First-principles data

## Li2In2SiS6 [Cc], (111) surface
r2SCAN+rVV10 results
surface energy: 0.54 J/m²

## wolframite-type ScTaO4 [P2/c]
r2SCAN+rVV10 results
density: 6.95 g/cm³
energy above competing phases: -74 meV/atom
cohesive energy: 7.52 eV/atom